an unsupported (10-10) nanosheet of 6 cation layers taken from the wurtzite polymorph of AlN (P6_3mc) (double-sided adsorption, 3 HF per side per (2×1) cell of 31 Å²) was studied in r2SCAN+rVV10 (remark: not checked against measurements; some molecules are loosely bound and turn easily; sensitive to the arrangement of H), where its magnitude of the vacuum-level step across the film equals 0.00 eV and its ionization potential change ΔI compared with the bare slab (bulk valence band top to vacuum level, both faces averaged) equals 2.26 eV.
A free-standing 1.84 nm thick (111) film of Al in Fm-3m (8 atomic layers) was studied in RPBE on rescaled r2SCAN geometries, where its g(EF), electronic density of states per atom at the Fermi level equals 0.408 states/(eV atom).